First-principles data

formula & symmetry & case & method & calculated band gap [eV] & experiment \\
\hline
hexagonal SrCuGe & P6₃/mmc & - & rev-vdW-DF2 & 0.00 & - \\
trigonal CsHgTlCl₆ & P312 & - & DFT-PBEsol & 2.08 & - \\
trigonal TiMoReTe₆ & P3m1 & - & r2SCAN-L & 0.00 & - \\
hexagonal Ne & P6₃/mmc & pressurized to 8 GPa & HSE06+D3 & 15.98 & Ne (solid, Fm-3m) at ambient pressure: band gap 21.6 eV \\